Computed values

We ran LDA on BaAg2VTeS2Se [P1] and found that its net magnetic moment μ is 0.12 μ_B/atom.